Calculated properties

[r2SCAN+rVV10] P63mc PbI2(0001) [4H polytype] on I-42d CuPN2(100): W_sep = 0.206 J/m², shortest nearest-neighbour distance across the interface = 2.54 Å, interface dipole = -0.865 eV
[r2SCAN+rVV10] film of Na₂PtO₂(001) (Immm) on Cs₂Se₃(010) (Cmc2₁), coincidence cell 3: W_sep = 0.386 J/m², shortest nearest-neighbour distance across the interface = 2.86 Å, interface dipole = 0.490 eV
[r2SCAN+rVV10] film of ytterbium disilicide (11-20) (P6/mmm) on cesium hexachloroplatinate (111) (Fm-3m) (remark: this method failed a lab check: work of separation): W_sep = 0.480 J/m²
[r2SCAN+rVV10] film of PtCoO₂(11-20) (R-3m) on Ti₅Si₄(001) (P4₁2₁2): W_sep = 4.06 J/m², shortest nearest-neighbour distance across the interface = 1.79 Å, contact potential difference (CPD) = 1.32 eV